Calculated properties

pristine NiAl(110), I atom (bonded to Ti, and to Ni of the surface; one of 2 alike) of intact adsorbed TiI4, surface concentration Γ = 1.08 nm⁻² by r2SCAN on r2SCAN+rVV10 geometries (remark: at best metastable, as a reacted form is lower) -> Q<sub>Bader</sub> of I (ground state) -0.49 e, net Bader charge of the core-ionized iodine atom, core-hole charge included -0.06 e, core-hole-induced increase in the adsorbate's Bader electron count (overestimates CT) 0.69